Computed values

Crystal, Method, Remark, Result
one Ti atom on free-standing single-layer h-BN with a tetravacancy (one N and its three neighbours) where O replaces each of the 6 rim atoms, HSE06+rVV10 on r²SCAN+rVV10 geometries, not checked against measurements, "permeation barrier across the sheet, referenced to the landing site 0.02 eV"
one Zn atom on free-standing monolayer 1H-WSe2 with two neighbouring Se vacancies in the upper face, r²SCAN+rVV10, not checked against measurements, "through-sheet diffusion barrier from above, starting at the landing site 2.89 eV; activation energy for passing through the sheet from below, starting from the landing site 2.11 eV; E_b for penetration through the sheet, from the most stable site 2.91 eV"
"Ca single atom on pristine 1H-phase TaS2 monolayer, free-standing", RPBE on rev-vdW-DF2 geometries, not checked against measurements, "permeation barrier across the sheet, referenced to the landing site 5.23 eV"
"Ru single atom + V_S(top) + V_S(bottom), same column, in free-standing 1H-MoS2 monolayer", RPBE on r²SCAN+rVV10 geometries, not checked against measurements, "permeation barrier across the sheet, referenced to the landing site 2.87 eV"
one Sr atom on free-standing graphene with a trivacancy, HSE06+rVV10 on r²SCAN+rVV10 geometries, not checked against measurements; the saddle is unconfirmed; assumes that the spin changes freely; leaving the opening costs more, "permeation barrier across the sheet, referenced to the landing site 3.10 eV"
"lone sodium atom on a free-standing one-layer 1T-SnS2 membrane with two S vacancies, one in each face and as near each other as possible", RPBE on r²SCAN+rVV10 geometries, not checked against measurements, "permeation barrier across the sheet, referenced to the landing site 1.12 eV"
one Na atom on free-standing pristine graphene, r²SCAN+rVV10, not checked against measurements, "permeation barrier across the sheet, referenced to the landing site 13.24 eV"
one K atom on free-standing graphene with a divacancy whose 4 rim atoms are replaced by N, RPBE on r²SCAN+rVV10 geometries, not checked against measurements, "permeation barrier across the sheet, referenced to the landing site 4.09 eV"